formula & case & method & remark & binding energy offset of the nickel 2p3/2 photoemission peak from the substrate's own peak [eV] & initial-state component of the Ni 2p3/2 binding energy shift with respect to the substrate line [eV] & final-state term of ΔE$_B$(Ni 2p3/2) relative to the substrate peak [eV] \\
\hline
clean NiSi(010) surface (indexed in Pnma with b as the shortest axis) & surface Ni atom (bonded to 5 Si, and to Ta of the adsorbate; level with the adsorbate-free surface's top heavy atom) beside intact adsorbed TaCl5, adsorbed at an areal density of 0.89/nm² & r²SCAN ΔSCF on r²SCAN+rVV10 geometries & its lab check passed, but had no case like this; the thin slab distorts; the surface is metastable, as it has a lower form; at best metastable, as a reacted form is lower & -0.13 & -0.04 & -0.09 \\